First-principles data

PBE0-D3(BJ)//ωB97X-D3(BJ) run on gaseous MnCp(CO)(NH3), name: ammine(carbonyl)(cyclopentadienyl)manganese (remark: a ground state's spin is unsure) finished: quintet–triplet electronic energy gap (EQ − ET) = 0.09 eV